At the DFT-LDA level, the 8-formula-unit perovskite BaTiO$_{3}$ cell containing 1 Sc and 1 Ta in place of Ti atoms (lowest arrangement found, stress-free, space group Cm, pseudocubic axes a ≤ b ≤ c, single domain at 0 K and fixed strain) (remark: the same calculation in r2SCAN+rVV10 missed its lab check; seems to include a switch that may be irreversible; the cell is polar, so this may be a frozen ferroelectric's response) shows a large-signal ε$_{r}$ (E ∥ b, ±1 MV/cm) of 175, a P$_{ind}$ along b (E = 1 MV/cm, stiffer sense) of 5.67 μC/cm2, a stored energy density at 1 MV/cm along the b axis for the stiffer field polarity of 2.65 J/cm³, an induced polarization ΔP at E = 1 MV/cm in the more polarizable sense of b of 25.14 μC/cm2 and a dielectric energy density at 1 MV/cm applied in the more easily polarised sense of the b axis of 2.79 J/cm³.
According to r2SCAN+rVV10 with PBEsol's Born charges and ε∞, an anatase cell of 8 TiO$_{2}$ units with 1 In and 1 P occupying Ti positions (lowest arrangement found, stress-free, space group Cm, the ideal anatase cell's axes a ≤ b, single domain at 0 K and fixed strain) (remark: this method missed its lab check; the cell is polar, so this may be a frozen ferroelectric's response) has an effective dielectric constant along the a axis over a ±1 MV/cm field range of 40.9, an induced polarization along the a axis at E = 1 MV/cm of 3.53 μC/cm2 and a volumetric energy density on charging to 1 MV cm⁻¹ along a of 1.75 J/cm³.
At the DFT-LDA level, the anatase modification of TiO$_{2}$ ((112) film at +1% biaxial strain, space group C2/c, the ideal anatase cell's axes a ≤ b, single domain at 0 K and fixed strain) (remark: the same calculation in r2SCAN+rVV10 missed its lab check) shows a through-thickness large-signal dielectric constant κ for a ±1 MV/cm field swing of 44.9, an induced polarization along the film normal at E = 1 MV/cm of 3.89 μC/cm2 and an out-of-plane W$_{st}$ at 1 MV/cm of 1.94 J/cm³.
According to r2SCAN+rVV10 with PBEsol's Born charges and ε∞, Mg/Ta co-substituted rutile TiO$_{2}$ (4 Mg and 8 Ta per 12 f.u., each replacing one Ti) (lowest arrangement found, stress-free, space group P42/mnm, the ideal rutile cell's axes a ≤ b, single domain at 0 K and fixed strain) (remark: this method missed its lab check; undoped rutile TiO2 comes out much too soft) has a dielectric constant along c between fields of ±1 MV/cm of 30.7, an induced polarisation along the c axis at 1 MV/cm of 2.63 μC/cm2 and a stored energy density at 1 MV/cm along the c axis of 1.32 J/cm³.
At the r2SCAN+rVV10 with PBEsol's Born charges and ε∞ level, a superlattice of alternating (001) layers of anatase TiO$_{2}$ and HfO$_{2}$ (3 and 1 cation planes in turn, stress-free, space group C2, the ideal anatase cell's axes a ≤ b, single domain at 0 K and fixed strain) (remark: this method missed its lab check; functionals disagree on whether it's polar; the cell is polar, so this may be a frozen ferroelectric's response; its symmetry isn't settled) shows a k value normal to the layers between fields of ±1 MV/cm of 22.5, an induced polarization perpendicular to the layers at E = 1 MV/cm of 1.90 μC/cm2 and a stored energy density U at 1 MV/cm along the stacking direction of 0.95 J/cm³.
According to DFT-LDA, perovskite SrTiO3 with 1 Ca for Sr in 8 formula units (stress-free, space group P-4m2, pseudocubic axes a ≤ b ≤ c, single domain at 0 K and fixed strain) (remark: the same calculation in r2SCAN+rVV10 missed its lab check; functionals disagree on whether it's polar; omits the quantum motion that keeps real SrTiO3 non-polar) has a dielectric constant along c between fields of ±1 MV/cm of 184, an induced polarisation along the c axis at 1 MV/cm of 16.21 μC/cm2 and a stored energy density at 1 MV/cm along the c axis of 6.10 J/cm³.
At the r2SCAN+rVV10 with PBEsol's Born charges and ε∞ level, the Ruddlesden-Popper phase Ba$_{2}$ZrO$_{4}$ ((001) film at +2% biaxial strain, space group P42/ncm, the ideal Ruddlesden-Popper cell's axes a ≤ b, single domain at 0 K and fixed strain) (remark: not checked against measurements) shows a through-thickness large-signal dielectric constant κ for a ±1 MV/cm field swing of 18.3, an induced polarization along the film normal at E = 1 MV/cm of 1.53 μC/cm2 and an out-of-plane W$_{st}$ at 1 MV/cm of 0.77 J/cm³.
At the DFT-LDA level, an anatase cell of 8 TiO$_{2}$ units with 1 Al and 1 V occupying Ti positions (lowest arrangement found, stress-free, space group P-42m, the ideal anatase cell's axes a ≤ b, single domain at 0 K and fixed strain) (remark: the same calculation in r2SCAN+rVV10 missed its lab check; functionals disagree on whether it's polar) shows a large-signal ε$_{r}$ (E ∥ b, ±1 MV/cm) of 65.7, a field-induced polarization along b at 1 MV/cm of 5.73 μC/cm2 and an energy stored per unit volume in a 1 MV/cm field parallel to b of 2.74 J/cm³.
At the r2SCAN+rVV10 with PBEsol's Born charges and ε∞ level, a perovskite SrTiO$_{3}$ supercell of 8 formula units with 1 Ti replaced by Sr and 1 O removed (lowest arrangement found, stress-free, space group P1, pseudocubic axes a ≤ b ≤ c, single domain at 0 K and fixed strain) (remark: this method missed its lab check; seems to include a switch that may be irreversible; the cell is polar, so this may be a frozen ferroelectric's response; omits the quantum motion that keeps real SrTiO3 non-polar) shows a large-signal ε$_{r}$ (E ∥ b, ±1 MV/cm) of 211, a P$_{ind}$ along b (E = 1 MV/cm, stiffer sense) of 4.62 μC/cm2, a stored energy density at 1 MV/cm along the b axis for the stiffer field polarity of 2.15 J/cm³, an induced polarization ΔP at E = 1 MV/cm in the more polarizable sense of b of 32.64 μC/cm2 and a dielectric energy density at 1 MV/cm applied in the more easily polarised sense of the b axis of 5.27 J/cm³.
At the DFT (PBEsol) level, the Ruddlesden-Popper phase Sr$_{2}$TiO$_{4}$ ((001) film clamped to the lattice of SrRuO3, space group I4/mmm, the ideal Ruddlesden-Popper cell's axes a ≤ b, single domain at 0 K and fixed strain) (remark: the same calculation in r2SCAN+rVV10 missed its lab check) shows a through-thickness large-signal dielectric constant κ for a ±1 MV/cm field swing of 19.1, an induced polarization along the film normal at E = 1 MV/cm of 1.60 μC/cm2 and an out-of-plane W$_{st}$ at 1 MV/cm of 0.80 J/cm³.
According to DFT (PBEsol), LaLuO$_{3}$ in its perovskite form ((001) film at -1% biaxial strain, space group P21/m, pseudocubic axes a ≤ b, single domain at 0 K and fixed strain) (remark: not checked against measurements) has a through-thickness large-signal dielectric constant κ for a ±1 MV/cm field swing of 30.4, an induced polarization along the film normal at E = 1 MV/cm of 2.60 μC/cm2 and an out-of-plane W$_{st}$ at 1 MV/cm of 1.31 J/cm³.
At the DFT-LDA level, perovskite SrTiO3 with 1 Y for Ti and 1 interstitial H in 4 formula units (lowest arrangement found, stress-free, space group P1, pseudocubic axes a ≤ b ≤ c, single domain at 0 K and fixed strain) (remark: the same calculation in r2SCAN+rVV10 missed its lab check; the cell is polar, so this may be a frozen ferroelectric's response; omits the quantum motion that keeps real SrTiO3 non-polar) shows an effective dielectric constant along the a axis over a ±1 MV/cm field range of 71.1, an induced polarization along the a axis at 1 MV/cm for the stiffer field polarity of 5.72 μC/cm2, a stored energy density ∫E dP from 0 to 1 MV/cm along a, in the stiffer sense of 2.74 J/cm³, a P$_{ind}$ at 1 MV/cm along the more polarizable of +a and −a of 6.70 μC/cm2 and a dielectric energy density under 1 MV/cm applied in the more polarizable sense along a of 3.34 J/cm³.